Computed values

According to rev-vdW-DF2, MoPtAl2 [P4/mmm, no. 123] (-1% (001) biaxial strain) has a lowest zone-center optical phonon frequency (negative if imaginary) of 110.2 cm⁻¹.